Computed values

| compound | symmetry | theory | result |
|---|---|---|---|
| beta-ZrBaF₆ | - | r²SCAN | elastic constant C11 158 GPa; elastic constant C12 43.8 GPa; elastic constant C13 14.0 GPa; elastic constant C22 138 GPa; elastic constant C23 86.5 GPa; elastic constant C33 79.6 GPa |
| TiMn₂Sr₃O₉ | #164 | r²SCAN+U | elastic constant C11 361 GPa; elastic constant C12 105 GPa; elastic constant C13 101 GPa; elastic constant C33 363 GPa; elastic constant C44 124 GPa; elastic constant C14 6.0 GPa |
| Sn₂AgSbTe₄ | #10 | r²SCAN+rVV10 | elastic constant C44 30.7 GPa; elastic constant C55 32.3 GPa; elastic constant C66 24.5 GPa; elastic constant C15 -15.9 GPa; elastic constant C25 13.9 GPa; elastic constant C35 -2.8 GPa |
| C₈H₈K₂O₈Zn | #15 | r²SCAN+rVV10 | elastic constant C11 49.0 GPa; elastic constant C12 25.0 GPa; elastic constant C13 26.9 GPa; elastic constant C22 29.4 GPa; elastic constant C23 20.9 GPa; elastic constant C33 58.6 GPa |
| BaRuGa3 | Pm-3m | r²SCAN | elastic constant C11 207 GPa; elastic constant C12 19.3 GPa; elastic constant C44 28.7 GPa |
| Pt₃SrO₆ | #65 | r²SCAN | elastic constant C11 370 GPa; elastic constant C12 190 GPa; elastic constant C13 113 GPa; elastic constant C22 314 GPa; elastic constant C23 136 GPa; elastic constant C33 278 GPa |
| Zn9Mn3(PO4)8 | P-1 | r²SCAN+U | elastic constant C11 171 GPa; elastic constant C12 70.8 GPa; elastic constant C13 69.8 GPa; elastic constant C22 128 GPa; elastic constant C23 37.7 GPa; elastic constant C33 120 GPa |
| Nb₄RuS₈ | #194 | r²SCAN | elastic constant C11 223 GPa; elastic constant C12 65.6 GPa; elastic constant C13 47.1 GPa; elastic constant C33 178 GPa; elastic constant C44 68.5 GPa |